DFT results

## ScAlN$_2$ (11$\bar{2}$0) in P$\bar{6}$m2, 7.0 Å film
SCAN results
electron affinity: 2.05 eV

## monoclinic InGaO$_3$ (100) in C2/m, 12.7 Å film
HSE06@PBE results
electron affinity: 4.52 eV

## NaLiY$_2$Se$_4$ (010) in C2/m, 10.1 Å film
HSE06@PBE results
electron affinity: 2.74 eV

## wurtzite InN in P63mc, (10-10) surface, 12.4 Å film
RPBE results
electron affinity: 4.73 eV
lab value: InN (P63mc): electron affinity = 5.8 eV

## SnSSe in C2/m, isolated sheet, 2 layers
RPBE+D3 results
electron affinity: 5.12 eV

## Sn6Ge3PbSi2 in C2, (100) surface, 13.3 Å film
DFT (PBE) results
electron affinity: 4.40 eV

## bismuth(III) telluride in R$\bar{3}$m, isolated sheet, 1 layer
HSE06@PBE results
electron affinity: 4.12 eV
lab value: Bi2Te3 (R-3m): electron affinity = 5.2 eV

## chalcostibite CuSbS2 in Pnma, (010) surface, 9.6 Å film
DFT (PBE) results
electron affinity: 4.31 eV
lab value: CuSbS2 (Pnma): electron affinity = 3.43 eV (XPS)

## CdZnSe2 in Pmc21, (010) surface, 14.4 Å film
DFT (r2SCAN) results
electron affinity: 4.12 eV

## monoclinic zirconium oxide (010), 5.2 Å film
DFT (LDA) results
electron affinity: 1.85 eV
lab value: ZrO2 (phase not stated): electron affinity = 2.4 eV

## Al$_2$GeSiO$_7$ (010) in Cm, 3.9 Å film
DFT (PBEsol) results
electron affinity: 4.53 eV

## BiSb$_3$Te$_6$, isolated sheet
DFT (PBEsol) results
electron affinity: 4.36 eV